Calculated properties

[r2SCAN + T-matrix and Boltzmann transport] 3C-SiC [F-43m], Bi_C, defects of charge +1 at 1 × 10²⁰ cm⁻³, no scattering by free electrons or holes (remark: this method missed its lab check on dopants that give free carriers; the defect's scattering is probably a little low): mean phonon scattering rate at 2 THz due solely to defect-induced IFC changes = 0.092 ns⁻¹, mean phonon scattering rate at 3 THz due solely to defect-induced IFC changes = 0.53 ns⁻¹, mean phonon scattering rate at 4 THz due solely to defect-induced IFC changes = 2.1 ns⁻¹, mean phonon scattering rate at 6 THz due solely to defect-induced IFC changes = 21 ns⁻¹, mean phonon scattering rate at 8 THz due solely to defect-induced IFC changes = 200 ns⁻¹, mean phonon scattering rate at 12 THz due solely to defect-induced IFC changes = 100 ns⁻¹